## amorphous In-Ga-Zn-O (In:Ga:Zn = 3:2:1), O atom (bonded to 2 In and 1 Ga; 3.32 Å from the defect) at an O vacancy (charge 0; the missing O was bonded to 1 In and 2 Ga; nearest metals Ga at 1.5 Å, Ga at 1.7 Å, In at 2.7 Å, Ga at 3.3 Å and Zn at 3.6 Å)
DFT-r2SCAN results
remark: not checked against measurements; a learned potential made the glass; with the core hole its sign may differ
initial-state O 1s binding-energy shift (relative to its element's mean in the defect-free film): 0.04 eV
initial-state O 1s binding-energy shift (relative to the same atom without the defect): -0.14 eV

## amorphous In-Ga-Zn-O (In:Ga:Zn = 2:3:1), O atom (bonded to 2 In and 1 Zn; 2.76 Å from the defect) at interstitial H (charge +1; as a hydroxyl; nearest metals Zn at 2.5 Å, Ga at 2.6 Å, In at 2.6 Å, In at 2.7 Å and In at 2.7 Å)
DFT-r2SCAN results
remark: not checked against measurements; a learned potential made the glass; without the cell's charged background, about 0.2 eV higher per unit of positive charge; with the core hole its sign may differ
initial-state O 1s binding-energy shift (relative to its element's mean in the defect-free film): -0.36 eV
initial-state O 1s binding-energy shift (relative to the same atom without the defect): 0.06 eV

## amorphous In-Ga oxide (In:Ga = 2:1), O atom (bonded to 3 In and 1 Ga; 3.30 Å from the defect) at an O vacancy (charge 0; the missing O was bonded to 2 In and 2 Ga; nearest metals Ga at 1.6 Å, In at 2.1 Å, Ga at 2.2 Å, In at 2.4 Å and Ga at 3.4 Å)
DFT-r2SCAN results
remark: not checked against measurements; a learned potential made the glass; the structure isn't a minimum in HSE06; with the core hole its sign may differ
initial-state O 1s binding-energy shift (relative to its element's mean in the defect-free film): 0.09 eV
initial-state O 1s binding-energy shift (relative to the same atom without the defect): 0.01 eV

## amorphous Ga-Zn oxide (Ga:Zn = 2:1), O atom (bonded to 2 Ga and 2 Zn; 3.93 Å from the defect) at interstitial H (charge +1; as a hydroxyl; nearest metals Zn at 2.4 Å, Zn at 2.5 Å, Ga at 2.6 Å, Zn at 2.7 Å and Ga at 3.0 Å)
DFT-r2SCAN results
remark: not checked against measurements; a learned potential made the glass; includes a lasting rearrangement of the glass; without the cell's charged background, about 0.2 eV higher per unit of positive charge; with the core hole its sign may differ
initial-state O 1s binding-energy shift (relative to its element's mean in the defect-free film): 0.67 eV
initial-state O 1s binding-energy shift (relative to the same atom without the defect): -0.16 eV

## amorphous gallium zinc oxide with an atomic Ga:Zn ratio of 5:1, O atom (bonded to 2 Ga and 1 Zn; 3.34 Å from the defect) at an O vacancy with one H 3.9 Å away (charge +1; as H on metal; the missing O was bonded to 3 Ga; the metals nearest to the vacant site are Ga at 1.8 Å, Ga at 2.1 Å, Ga at 2.4 Å, Ga at 2.9 Å and Ga at 3.2 Å)
DFT-r2SCAN results
remark: not checked against measurements; a learned potential made the glass; without the cell's charged background, about 0.2 eV higher per unit of positive charge; with the core hole its sign may differ
initial-state O 1s binding-energy shift (relative to its element's mean in the defect-free film): 0.06 eV
initial-state O 1s binding-energy shift (relative to the same atom without the defect): 0.01 eV

## amorphous indium gallium oxide with an atomic In:Ga ratio of 1:5, O atom (bonded to 2 Ga; to 1 In and 2 Ga without the defect; 3.63 Å from the defect) at interstitial H (charge -1; as a hydroxyl; nearest metals Ga at 2.5 Å, Ga at 2.6 Å, Ga at 2.8 Å, Ga at 3.0 Å and Ga at 3.2 Å)
DFT-r2SCAN results
remark: not checked against measurements; a learned potential made the glass; metals trap two of the electrons, and in HSE06 such forms are almost never as stable as charge +1; includes a lasting rearrangement of the glass; without the cell's charged background, about 0.2 eV higher per unit of positive charge; with the core hole its sign may differ
initial-state O 1s binding-energy shift (relative to its element's mean in the defect-free film): -1.01 eV
initial-state O 1s binding-energy shift (relative to the same atom without the defect): -0.62 eV

## amorphous Ga-Zn oxide (Ga:Zn = 1:2), O atom (neighbours Ga at 1.84 Å (which has 4 O), Zn at 1.92 Å (4 O), Zn at 1.92 Å (4 O)), defect-free, quenched sample 6
DFT-r2SCAN results
remark: not checked against measurements; a learned potential made the glass
initial-state O 1s binding-energy shift (relative to its element's mean in the defect-free film): -0.41 eV

## amorphous indium zinc oxide with an atomic In:Zn ratio of 5:1, O atom (bonded to 4 In; 3.25 Å from the defect) at an O vacancy (charge 0; the missing O was bonded to 4 In; nearest metals In at 1.9 Å, In at 1.9 Å, In at 2.3 Å, In at 2.4 Å and In at 3.8 Å)
DFT-r2SCAN results
remark: not checked against measurements; a learned potential made the glass; it may ionize in a larger cell; with the core hole its sign may differ
initial-state O 1s binding-energy shift (relative to its element's mean in the defect-free film): 0.15 eV
initial-state O 1s binding-energy shift (relative to the same atom without the defect): 0.14 eV

## amorphous indium gallium oxide with an atomic In:Ga ratio of 1:1, O atom (bonded to 3 In and 1 Ga; 3.47 Å from the defect) at an O vacancy with one H 4.3 Å away (charge -1; as H on metal; the missing O was bonded to 1 In and 2 Ga; the metals nearest to the vacant site are Ga at 1.6 Å, Ga at 1.7 Å, In at 1.8 Å, Ga at 2.7 Å and Ga at 4.2 Å)
DFT-r2SCAN results
remark: not checked against measurements; a learned potential made the glass; metals trap two of the electrons, and in HSE06 such forms are almost never as stable as charge +1; without the cell's charged background, about 0.2 eV higher per unit of positive charge; with the core hole its sign may differ
initial-state O 1s binding-energy shift (relative to its element's mean in the defect-free film): 0.14 eV
initial-state O 1s binding-energy shift (relative to the same atom without the defect): -0.11 eV

## amorphous indium zinc oxide with an atomic In:Zn ratio of 1:1, O atom (bonded to 4 Zn; 3.60 Å from the defect) at interstitial H (charge -1; as a hydroxyl; nearest metals Zn at 2.5 Å, Zn at 2.5 Å, In at 2.6 Å, In at 2.9 Å and In at 3.1 Å)
DFT-r2SCAN results
remark: not checked against measurements; a learned potential made the glass; it may ionize in a larger cell; metals trap two of the electrons, and in HSE06 such forms are almost never as stable as charge +1; includes a lasting rearrangement of the glass; without the cell's charged background, about 0.2 eV higher per unit of positive charge; with the core hole its sign may differ
initial-state O 1s binding-energy shift (relative to its element's mean in the defect-free film): -0.07 eV
initial-state O 1s binding-energy shift (relative to the same atom without the defect): 0.00 eV

## amorphous In-Ga-Zn-O (In:Ga:Zn = 1:4:1), O atom (bonded to 1 In and 2 Ga; 3.79 Å from the defect) at an O vacancy holding one H (charge -1; as H on metal; the missing O was bonded to 1 In and 3 Ga; nearest metals Ga at 1.8 Å, Ga at 2.0 Å, In at 2.5 Å, Ga at 2.5 Å and Ga at 3.1 Å)
DFT-r2SCAN results
remark: not checked against measurements; a learned potential made the glass; metals trap two of the electrons, and in HSE06 such forms are almost never as stable as charge +1; without the cell's charged background, about 0.2 eV higher per unit of positive charge; with the core hole its sign may differ
initial-state O 1s binding-energy shift (relative to its element's mean in the defect-free film): -0.41 eV
initial-state O 1s binding-energy shift (relative to the same atom without the defect): 0.21 eV